{"compound": "amorphous Si3N4 with 4.3 NH2 and 4.3 NH per 100 Å² of surface", "system": "reaction NH2* + aniline → NHPh* + NH3, 1.16 nm² supercell", "method": "optB88-vdW//r2SCAN+rVV10", "remark": "r2SCAN+rVV10 missed its lab check on barriers; its edge-sharing tetrahedra may be unusually reactive; one patch of a glass that a learned potential made; the slab has a lower form", "ΔETS (vs. separated reactants) [eV]": 0.80}
{"compound": "OH-terminated amorphous SiO2 (4.1 OH nm⁻²)", "system": "reaction O-[C6H15Si]* + MoCl5 → O-MoCl4* + [C6H15Si]Cl at a full inhibitor layer of (tert-butyl)(dimethylamino)dimethylsilane (bound by SiMe2(tBu)(NMe2) + H* → SiC6H15* + C2H7N; 2.1 per nm²), less one molecule per cell,, 1.45 nm² supercell", "method": "r2SCAN+rVV10", "remark": "not checked against measurements; one patch of a glass that a learned potential made; the slab has a lower form", "ΔETS (vs. separated reactants) [eV]": 1.08, "activation energy from the adsorbed state [eV]": 1.86, "E(adsorbed products) − E(separated reactants) [eV]": -0.46, "ΔEr for non-interacting reactants going to non-interacting products [eV]": 0.25}
{"compound": "bare Mo(110) slab", "system": "reaction MoCl5 → MoCl4* + Cl* at a full inhibitor layer of phenol (bound by phenol → C6H5O* + ½ H2; 2.6 per nm²), 1.54 nm² supercell", "method": "r2SCAN+rVV10", "remark": "not checked against measurements", "ΔETS (vs. separated reactants) [eV]": -1.18, "E(adsorbed products) − E(separated reactants) [eV]": -1.26}
{"compound": "OH-terminated amorphous HfO2 (6.7 OH nm⁻²)", "system": "reaction O-[C3H9Si]* + Hf(MeCp)2Me(OMe) → O-Hf(MeCp)2(OMe)* + [C3H9Si]Me (Hf(MeCp)2Me(OMe) = methoxo(methyl)bis(methylcyclopentadienyl)hafnium) at a full inhibitor layer of (dimethylamino)trimethylsilane (bound by SiMe3(NMe2) + H* → SiC3H9* + C2H7N; 2.5 per nm²), 1.19 nm² supercell", "method": "rev-vdW-DF2//r2SCAN+rVV10", "remark": "not checked against measurements; a higher saddle may lie on the way; a spectator ligand has slipped on or left its metal; an unconfirmed saddle; one patch of a glass that a learned potential made", "ΔETS (vs. separated reactants) [eV]": 2.93, "activation energy from the adsorbed state [eV]": 3.60}
{"compound": "bare Cu(111) slab", "system": "reaction HfCl4 → HfCl3* + Cl* at a full inhibitor layer of trichloro(propyl)silane (bound by Si(nPr)Cl3 → SiC3H7Cl2* + Cl*; 2.0 per nm²), less one molecule per cell,, 1.48 nm² supercell", "method": "r2SCAN+rVV10", "remark": "not checked against measurements", "ΔETS (vs. separated reactants) [eV]": -1.19, "activation energy from the adsorbed state [eV]": 0.33, "ΔETS, inhibited minus uninhibited surface, each at its best site [eV]": -0.08, "E(adsorbed products) − E(separated reactants) [eV]": -1.44}
{"compound": "F-terminated amorphous Al2O3 (7.2 F nm⁻²)", "system": "reaction HfCl4 → HfCl3* + Cl*, 1.11 nm² supercell", "method": "rev-vdW-DF2//r2SCAN+rVV10", "remark": "r2SCAN+rVV10 missed its lab check on barriers; an unconfirmed saddle; one patch of a glass that a learned potential made; the slab has a lower form", "ΔETS (vs. separated reactants) [eV]": -0.95}
{"compound": "NH-terminated TiN(111) (a full NH monolayer on the sites of the next N layer)", "system": "reaction N-H* + RuO4 → N* and (RuO4·H)*, 0.93 nm² supercell", "method": "r2SCAN+rVV10", "remark": "this method missed its lab check on barriers", "ΔETS (vs. separated reactants) [eV]": -2.32}
{"compound": "amorphous Ta2O5 with 4.7 OH per nm²", "system": "reaction O-H* + HfCl4 → O-HfCl3* + HCl at a full inhibitor layer of butanethiol (bound by BuSH + OH* → C4H9S* + H2O; 3.1 per nm²), 1.27 nm² cell", "method": "ωB97M-V//r2SCAN+rVV10", "remark": "not checked against measurements; an unconfirmed saddle; one patch of a glass that a learned potential made; the slab has a lower form", "ΔETS (vs. separated reactants) [eV]": -0.70, "activation energy from the adsorbed state [eV]": 1.02, "ΔETS, inhibited minus uninhibited surface, each at its best site [eV]": 0.67}
{"compound": "bare W(110)", "system": "reaction Zr(NMe2)4 → C8H23N4Zr* + H* (by C-H scission; Zr(NMe2)4 = tetrakis(dimethylamido)zirconium) at a full inhibitor layer of acetylacetone (enol) (bound by Hacac → C5H7O2* + ½ H2; 2.7 per nm²), less one molecule per cell,, 1.48 nm² cell", "method": "optB88-vdW//r2SCAN+rVV10", "remark": "not checked against measurements", "ΔETS (vs. separated reactants) [eV]": -0.48, "activation energy from the adsorbed state [eV]": 0.34, "ΔETS, inhibited minus uninhibited surface, each at its best site [eV]": 2.61, "E(adsorbed products) − E(separated reactants) [eV]": -1.51}
{"compound": "bare Ru(0001)", "system": "reaction Ru(cymene)(chd) → Ru(cymene)* + chd* (Ru(cymene)(chd) = (1,3-cyclohexadiene)(p-cymene)ruthenium), 1.01 nm² cell", "method": "RPBE//r2SCAN+rVV10", "remark": "r2SCAN+rVV10 missed its lab check on barriers; a higher saddle may lie on the way; crowded by its periodic images", "ΔETS (vs. separated reactants) [eV]": 1.60, "largest barrier from any local minimum along the path [eV]": 0.38}
{"compound": "native cobalt oxide, modelled as wurtzite CoO(0001) with 5.7 bridging OH/nm²", "system": "reaction HfCl4 → HfCl3* + Cl* at a full inhibitor layer of acetylacetone (enol) (bound by Hacac + OH* → C5H7O2* + H2O; 2.8 per nm²), 1.40 nm² supercell", "method": "optB88-vdW//r2SCAN+rVV10", "remark": "not checked against measurements; an unconfirmed saddle; this method nearly closes the oxide's gap", "ΔETS (vs. separated reactants) [eV]": -2.47, "ΔETS, inhibited minus uninhibited surface, each at its best site [eV]": 0.09}
{"compound": "adatom-reconstructed clean Si(111)-2×2", "system": "reaction PH3(g) → PH2* + H* (dissociative adsorption; PH2 goes to the Si rest atom and H to the Si adatom) at an adatom and the nearest rest atom (bare Si and bare Si), 1.54 nm² surface cell", "method": "HSE06-D3(BJ)//r2SCAN+rVV10", "remark": "r2SCAN+rVV10 missed its lab check on barriers; the path was followed in a higher electronic state", "relative energy of the transition state (zero = separated reactants) [eV]": -0.58, "barrier for the reverse reaction [eV]": 1.64}